Calculated properties

According to DFT-r2SCAN, the O atom (of those within 4 Å) whose 1s level changes most at interstitial H (charge -1) in amorphous In-Ga-Zn-O (In:Ga:Zn = 1:3:2) (remark: such values missed their lab check; a learned potential made the glass; some sites aren't minima in HSE06; some sites include a lasting rearrangement of the glass; most sites probably have a lower form) has an unsigned ¹⁷O QCC (C_Q), avg. of 31 sites of 3.90 MHz, a ¹⁷O NMR quadrupolar coupling magnitude abs(C_Q), lowest of 31 sites of 1.47 MHz, a ¹⁷O C_Q magnitude (max of 31 sites) of 6.44 MHz, a spread (1 s.d.) in the absolute value of the nuclear quadrupole coupling constant C_Q of ¹⁷O among 31 sites of 1.37 MHz, an unsigned ¹⁷O QCC (C_Q), avg. of the 8 O(2 Ga, 1 Zn) sites of 5.29 MHz and an unsigned ¹⁷O QCC (C_Q), avg. of the 3 O(2 Ga, 2 Zn) sites of 2.85 MHz. According to HSE06 on r2SCAN geometries, a hydroxyl's O at an O vacancy holding two H (charge +2) in non-crystalline In-Zn oxide of metal composition In:Zn = 2:1 (remark: such values missed their lab check; a learned potential made the glass; some sites include a lasting rearrangement of the glass) has an unsigned ¹⁷O QCC (C_Q), avg. of 8 sites of 5.48 MHz, a ¹⁷O NMR quadrupolar coupling magnitude abs(C_Q), lowest of 8 sites of 3.31 MHz, a ¹⁷O C_Q magnitude (max of 8 sites) of 6.32 MHz and a spread (1 s.d.) in the absolute value of the nuclear quadrupole coupling constant C_Q of ¹⁷O among 8 sites of 1.12 MHz. At the DFT-r2SCAN level, the O atom (of those within 4 Å) whose 1s level changes most at an O vacancy (charge +2) in amorphous In-Ga-Zn-O (In:Ga:Zn = 1:3:6) (remark: such values missed their lab check; a learned potential made the glass; some sites aren't minima in HSE06; most sites include a lasting rearrangement of the glass) shows an unsigned ¹⁷O QCC (C_Q), avg. of 37 sites of 3.50 MHz, a ¹⁷O NMR quadrupolar coupling magnitude abs(C_Q), lowest of 37 sites of 1.52 MHz, a ¹⁷O C_Q magnitude (max of 37 sites) of 6.26 MHz, a spread (1 s.d.) in the absolute value of the nuclear quadrupole coupling constant C_Q of ¹⁷O among 37 sites of 1.32 MHz, an unsigned ¹⁷O QCC (C_Q), avg. of the 4 O(2 Ga, 1 Zn) sites of 5.08 MHz and an unsigned ¹⁷O QCC (C_Q), avg. of the 3 O(2 Ga, 2 Zn) sites of 3.41 MHz. According to DFT-r2SCAN, a hydroxyl's O at an O vacancy holding two H (charge +2) in non-crystalline In-Zn oxide of metal composition In:Zn = 1:3 (remark: such values missed their lab check; a learned potential made the glass) has an unsigned ¹⁷O QCC (C_Q), avg. of 7 sites of 5.42 MHz, a ¹⁷O NMR quadrupolar coupling magnitude abs(C_Q), lowest of 7 sites of 4.10 MHz, a ¹⁷O C_Q magnitude (max of 7 sites) of 6.38 MHz and a spread (1 s.d.) in the absolute value of the nuclear quadrupole coupling constant C_Q of ¹⁷O among 7 sites of 0.86 MHz.